Computed values

zinc-blende GaAs (F-43m), Sn on Ga's site next to a vacancy of As, net spin 0 μB at charge 0 and 1 μB at charge -1; hybrid DFT (HSE06) (remark: the same atoms are lower as another defect); transition level above valence band (0/-1) 1.08 eV; transition level below conduction band (0/-1) 0.27 eV
HCOOH* dissociation into HCO* and OH* on Cl-precovered Mo(321) (7.2 Cl/nm²), supercell area of 1.11 nm²; harmonic transition-state theory on optB88-vdW//rev-vdW-DF2 (remark: the same calculation in rev-vdW-DF2 missed its lab check on clean surfaces' barriers; any barrier to entering the layer is left out); log10 of the reaction probability per collision from the gas (300 °C, if the layer doesn't block it) -0.2
tetragonal Al3Os2 (I4/mmm, no. 139), unsupported nanowire of diameter 0.47 nm with its axis along [100], made, modeled as a periodic Al2Os2 cell of 4 atoms; DFT (r2SCAN) (remark: the relaxation wasn't fully converged; magnetic here, unlike the bulk, perhaps spuriously); largest atomic magnetic moment 0.72 μB; lowest atomic magnetic moment (negative if opposed to the largest) -0.02 μB; net sum of the atomic magnetic moments (per 4-atom cell) 1.40 μB
reactant complex of the gas-phase oxidative addition Rh(EtCp) + CH3CH2I → Rh(C2H5)(EtCp)I, triplet state; ωB97X-D3(BJ); entropy at 298 K and 1 bar relative to the separated reactants -175.9 J/(mol K); total Hirshfeld charge on the first reactant's atoms -0.16 e; net spin population on the first reactant's atoms 1.88
bare Pd(111), C atom (in C3H9Si; bonded to 3 H and Si; one of 3 alike) of reacted SiHMe3 (split into C3H9Si (on Pd) and H (on Pd)), coverage 0.95 per nm²; r²SCAN on r²SCAN+rVV10 geometries (remark: other products may be lower); Bader charge of C (ground state) -0.78 e; Bader charge of C (with the core hole, counting its charge) -1.41 e; adsorbate's gain of Bader electrons with the core hole (which overstates the charge transfer) 0.46
a Si vacancy with added 3 H near the interface of nitrided SiO2 on 4H-SiC(11-20), 2.2 Å into the 4H-SiC from interface 1; hybrid DFT (HSE06) (remark: one site in one model; the defect moves or rebonds away from this site; includes a wider rearrangement of the stack; its depth differs with its charge; not checked against measurements); binding energy (positive if bound) relative to 3 free H atoms (charge +2 before and after) 8.22 eV
Si DB backed by three O atoms near the Si(110)/SiO2 interface, 4.3 Å into the amorphous SiO2 from interface 2, total charge 0, reaction: Si-H + HCl → Si-Cl + H2; RPBE (remark: one path at one site in one model; the reactants have a lower arrangement; not checked against measurements); forward barrier 0.89 eV; reaction energy (final less initial state) -1.59 eV
Gd-substituted Pbca Hf0.5Zr0.5O2 (antipolar orthorhombic), Gd/(all cations) = 12.5%, compensating O vacancy site fraction = 3.12%, in-plane lattice fixed to the polar phase's (001) plane at -2% biaxial strain, most stable orientation of this phase, one Hf14Zr14Gd4O62 special quasirandom structure; DFT (r2SCAN) (remark: not checked against measurements); shortest edge of the pseudocubic cell 4.996 Å; middle edge of the pseudocubic cell 5.179 Å; longest edge of the pseudocubic cell 5.308 Å
hydroxylated α-Al2O3(0001), with 15.3 bridging OH per nm², reaction O-H* + GeCl4 → O-GeCl3* + HCl (first ligand exchange), 1.37 nm² cell; HSE06-D3(BJ)//r²SCAN+rVV10 (remark: not checked against measurements); adsorption energy before reaction (negative if bound) -0.62 eV; reaction energy (from the separated reactants to the separated products) -0.06 eV; reaction energy (from the separated reactants to the separated products, at the best site found) -0.38 eV
otherwise clean InSb(110), reaction Cl* + H* → HCl(g) (recombinative desorption) at two bonded surface atoms (In-Cl and Sb-H), 1.80 nm² cell; rev-vdW-DF2//r²SCAN+rVV10 (remark: not checked against measurements); reaction energy (to the separated products) 0.84 eV; reaction energy (to the adsorbed products, before desorption) 0.45 eV; desorption energy of the gaseous product 0.39 eV
bare Ag(111), N atom (in H3N2; bonded to 2 H and N, and to Ag of the surface) of the adsorbed product of the step N2H4 → NHNH2* + H* (N2H4 dissociates at a bond to H), coverage 0.87 per nm²; RPBE ΔSCF on r²SCAN+rVV10 geometries (remark: not checked against measurements; the product may have lower forms); core-level N 1s binding-energy shift (relative to N bonded to 2 H and N in gaseous N2H4, after adding the adsorbate-free surface's work function) -1.80 eV
amorphous 2:3:1 indium-gallium-zinc oxide, O atom (bonded to 2 In and 1 Ga at 1.82 to 2.17 Å), pristine structure from quench run 3; DFT (r2SCAN) (remark: such values missed their lab check; a learned potential made the glass); quadrupole coupling C_Q of ¹⁷O 4.52 MHz; field-gradient asymmetry η 0.58
adsorbate-free Ru (0001) facet, surface Ru atom (bonded to 9 Ru, and to 2 C of the adsorbate; 0.1 Å above the adsorbate-free surface's top heavy atom; one of 2 alike) beside the adsorbed product of the step Ru(EtCp)2 → Ru(EtCp)* + EtCp*, areal coverage of 0.99 per square nanometer; r²SCAN ΔSCF on r²SCAN+rVV10 geometries (remark: its lab check passed, but had no case like this; the product may have lower forms); core-level Ru 3d5/2 binding energy (from the Fermi level, calibrated to one measured line) 279.67 eV; core-level Ru 3d5/2 binding-energy shift (relative to the substrate's own line) -0.32 eV; initial-state part of the Ru 3d5/2 shift (relative to the substrate's own line) -0.33 eV; final-state (screening) part of the Ru 3d5/2 shift (relative to the substrate's own line) 0.01 eV
NH* + O* → OH* + N* on the mixed hafnium–nitrogen-terminated (100) surface of HfN; optB88-vdW//rev-vdW-DF2 (remark: the same calculation in rev-vdW-DF2 missed its lab check); activation barrier from the separately adsorbed reactants 1.01 eV
gaseous Co(CO)2(NO)(py), name: dicarbonyl(nitrosyl)(pyridine)cobalt; ωB97X-D3(BJ); Hirshfeld charge on the Co atom 0.02 e; Hirshfeld charge on each carbonyl ligand -0.02 e; Hirshfeld charge on the nitrosyl ligand -0.22 e; Hirshfeld charge on the pyridine ligand 0.24 e
product complex of the gas-phase protolysis Mo((CH3)3CN)2(N(CH3)2)2 + N2H4 → Mo((CH3)3CN)2(N(CH3)2)(NH2NH) + HN(CH3)2, multiplicity = 1; PW6B95-D3(BJ)//ωB97X-D3(BJ) (remark: not checked against measurements); enthalpy at 298 K relative to the separated reactants -24.4 kJ/mol